Cr1 Cu4 Pd7 (C2/m); r2SCAN; states at the Fermi level per eV per atom of its element (Cr 3d) 1.47; states at the Fermi level per eV per atom of its element (Pd 4d) 0.49; states at the Fermi level per eV per atom of its element (Cu 3d) 0.22
Cu1 S1 Se1 Zn1 (R3m); r2SCAN; states at the Fermi level per eV per atom of its element (Cu 3d) 0.69; states at the Fermi level per eV per atom of its element (Zn 3d) 0.040; states at the Fermi level per eV per atom of its element (Se 4p) 0.58; states at the Fermi level per eV per atom of its element (S 3p) 0.76
Ag4 Al3 La2 Zn1 (P-4m2); r2SCAN; states at the Fermi level per eV per atom of its element (La 5d) 1.49; states at the Fermi level per eV per atom of its element (La 4f) 0.10; states at the Fermi level per eV per atom of its element (Ag 4d) 0.086; states at the Fermi level per eV per atom of its element (Zn 3d) 0.010; states at the Fermi level per eV per atom of its element (Al 3p) 0.78
Rh2 Ru1 Y3 (Cmmm); r2SCAN; states at the Fermi level per eV per atom of its element (Y 4d) 0.27; states at the Fermi level per eV per atom of its element (Ru 4d) 0.27; states at the Fermi level per eV per atom of its element (Rh 4d) 0.23
AuMo6Se6 (C2/m); r2SCAN+rVV10; states at the Fermi level per eV per atom of its element (Au 5d) 0.22; states at the Fermi level per eV per atom of its element (Mo 4d) 0.49; states at the Fermi level per eV per atom of its element (Se 4p) 0.27
Sc2 Sn1 Zr1 (P4/mmm); r2SCAN; states at the Fermi level per eV per atom of its element (Sc 3d) 0.87; states at the Fermi level per eV per atom of its element (Zr 4d) 1.17; states at the Fermi level per eV per atom of its element (Sn 5s) 0.007; states at the Fermi level per eV per atom of its element (Sn 5p) 0.18
Al6 Ga12 Rh1 (P-1); r2SCAN; states at the Fermi level per eV per atom of its element (Rh 4d) 0.27; states at the Fermi level per eV per atom of its element (Ga 4s) 0.083; states at the Fermi level per eV per atom of its element (Ga 4p) 0.25; states at the Fermi level per eV per atom of its element (Al 3p) 0.18
Rh4InAs3 (Imm2); r2SCAN; states at the Fermi level per eV per atom of its element (Rh 4d) 0.28; states at the Fermi level per eV per atom of its element (In 5s) 0.023; states at the Fermi level per eV per atom of its element (In 5p) 0.098; states at the Fermi level per eV per atom of its element (As 4s) 0.029; states at the Fermi level per eV per atom of its element (As 4p) 0.17
Mo3 Nb1 Ta1 W1 (P21/m); r2SCAN; states at the Fermi level per eV per atom of its element (Ta 5d) 0.40; states at the Fermi level per eV per atom of its element (Nb 4d) 0.44; states at the Fermi level per eV per atom of its element (W 5d) 0.30; states at the Fermi level per eV per atom of its element (Mo 4d) 0.38
Ce1 Fe1 Rh1 Si2 (I-4m2); r2SCAN; states at the Fermi level per eV per atom of its element (Ce 5d) 0.41; states at the Fermi level per eV per atom of its element (Ce 4f) 1.33; states at the Fermi level per eV per atom of its element (Fe 3d) 0.76; states at the Fermi level per eV per atom of its element (Rh 4d) 0.25; states at the Fermi level per eV per atom of its element (Si 3p) 0.16
Br3 Cl1 Ir1 (Cc); r2SCAN+rVV10; states at the Fermi level per eV per atom of its element (Ir 5d) 0.80; states at the Fermi level per eV per atom of its element (Br 4p) 0.24; states at the Fermi level per eV per atom of its element (Cl 3p) 0.31
Cu5 In1 Si1 (P4/mmm); r2SCAN; states at the Fermi level per eV per atom of its element (Cu 3d) 0.11; states at the Fermi level per eV per atom of its element (In 5s) 0.087; states at the Fermi level per eV per atom of its element (In 5p) 0.54; states at the Fermi level per eV per atom of its element (Si 3p) 0.48
YMg4Ag2 (P42/mnm); r2SCAN; states at the Fermi level per eV per atom of its element (Y 4d) 1.54; states at the Fermi level per eV per atom of its element (Ag 4d) 0.032
Co1 Fe1 Ni2 (Cmmm); r2SCAN; states at the Fermi level per eV per atom of its element (Fe 3d) 0.40; states at the Fermi level per eV per atom of its element (Co 3d) 0.93; states at the Fermi level per eV per atom of its element (Ni 3d) 0.44
C1 Co2 Hf1 Si1 (Cmcm); r2SCAN; states at the Fermi level per eV per atom of its element (Hf 5d) 0.53; states at the Fermi level per eV per atom of its element (Co 3d) 0.41; states at the Fermi level per eV per atom of its element (Si 3p) 0.091; states at the Fermi level per eV per atom of its element (C 2p) 0.092
Au1 Rh5 Ti6 (Immm); r2SCAN; states at the Fermi level per eV per atom of its element (Ti 3d) 1.23; states at the Fermi level per eV per atom of its element (Rh 4d) 0.40; states at the Fermi level per eV per atom of its element (Au 5d) 0.13
SrPdAl4 (Pmma); r2SCAN; states at the Fermi level per eV per atom of its element (Sr 4d) 0.30; states at the Fermi level per eV per atom of its element (Pd 4d) 0.15; states at the Fermi level per eV per atom of its element (Al 3p) 0.19
Ag10 Mg3 Y4 (Cmce); r2SCAN; states at the Fermi level per eV per atom of its element (Y 4d) 1.19; states at the Fermi level per eV per atom of its element (Ag 4d) 0.039
Ba6Au5Bi (Immm); r2SCAN; states at the Fermi level per eV per atom of its element (Ba 5d) 0.92; states at the Fermi level per eV per atom of its element (Au 5d) 0.047; states at the Fermi level per eV per atom of its element (Bi 6s) 0.025; states at the Fermi level per eV per atom of its element (Bi 6p) 0.32
Cu3 Ga8 Zn2 (P2/m); r2SCAN; states at the Fermi level per eV per atom of its element (Cu 3d) 0.098; states at the Fermi level per eV per atom of its element (Zn 3d) 0.016; states at the Fermi level per eV per atom of its element (Ga 4s) 0.087; states at the Fermi level per eV per atom of its element (Ga 4p) 0.28
BaPdAgSb2 (P4/nmm); r2SCAN+rVV10; states at the Fermi level per eV per atom of its element (Ba 5d) 0.39; states at the Fermi level per eV per atom of its element (Pd 4d) 0.39; states at the Fermi level per eV per atom of its element (Ag 4d) 0.065; states at the Fermi level per eV per atom of its element (Sb 5s) 0.044; states at the Fermi level per eV per atom of its element (Sb 5p) 0.47
Au4 Hf1 V1 (P4/mmm); r2SCAN; states at the Fermi level per eV per atom of its element (Hf 5d) 0.72; states at the Fermi level per eV per atom of its element (V 3d) 0.73; states at the Fermi level per eV per atom of its element (Au 5d) 0.070
Al1 Ge3 Zr2 (Amm2); r2SCAN; states at the Fermi level per eV per atom of its element (Zr 4d) 0.49; states at the Fermi level per eV per atom of its element (Al 3p) 0.14; states at the Fermi level per eV per atom of its element (Ge 4s) 0.011; states at the Fermi level per eV per atom of its element (Ge 4p) 0.10
Hg1 Mn1 Se2 (R-3m); r2SCAN+rVV10; states at the Fermi level per eV per atom of its element (Hg 5d) 0.002; states at the Fermi level per eV per atom of its element (Mn 3d) 0.097; states at the Fermi level per eV per atom of its element (Se 4p) 0.25
Ca1 Ge1 Rh1 (P21/c); r2SCAN; states at the Fermi level per eV per atom of its element (Ca 3d) 0.18; states at the Fermi level per eV per atom of its element (Rh 4d) 0.36; states at the Fermi level per eV per atom of its element (Ge 4s) 0.022; states at the Fermi level per eV per atom of its element (Ge 4p) 0.28
Au3 In2 Sb2 (C2/m); r2SCAN; states at the Fermi level per eV per atom of its element (Au 5d) 0.091; states at the Fermi level per eV per atom of its element (In 5s) 0.13; states at the Fermi level per eV per atom of its element (In 5p) 0.36; states at the Fermi level per eV per atom of its element (Sb 5s) 0.059; states at the Fermi level per eV per atom of its element (Sb 5p) 0.48
Cr3Si (Pm-3n); r2SCAN; states at the Fermi level per eV per atom of its element (Cr 3d) 0.69; states at the Fermi level per eV per atom of its element (Si 3p) 0.095
BaRuSn4 (I4/mcm); r2SCAN; states at the Fermi level per eV per atom of its element (Ba 5d) 0.23; states at the Fermi level per eV per atom of its element (Ru 4d) 0.52; states at the Fermi level per eV per atom of its element (Sn 5s) 0.024; states at the Fermi level per eV per atom of its element (Sn 5p) 0.13
Ag1 Cu4 Dy1 (F-43m); r2SCAN; states at the Fermi level per eV per atom of its element (Dy 5d) 1.08; states at the Fermi level per eV per atom of its element (Cu 3d) 0.18; states at the Fermi level per eV per atom of its element (Ag 4d) 0.026
C18H8N5S2 (P21/m); r2SCAN+rVV10; states at the Fermi level per eV per atom of its element (C 2p) 0.094; states at the Fermi level per eV per atom of its element (H 1s) 0.001; states at the Fermi level per eV per atom of its element (N 2p) 0.24; states at the Fermi level per eV per atom of its element (S 3p) 0.42
Au1 N2 S1 Ti4 (P-6m2); r2SCAN; states at the Fermi level per eV per atom of its element (Au 5d) 0.23; states at the Fermi level per eV per atom of its element (Ti 3d) 1.16; states at the Fermi level per eV per atom of its element (N 2p) 0.096; states at the Fermi level per eV per atom of its element (S 3p) 0.084
NiAlGe (P4/nmm); r2SCAN; states at the Fermi level per eV per atom of its element (Ni 3d) 0.39; states at the Fermi level per eV per atom of its element (Al 3p) 0.16; states at the Fermi level per eV per atom of its element (Ge 4s) 0.036; states at the Fermi level per eV per atom of its element (Ge 4p) 0.32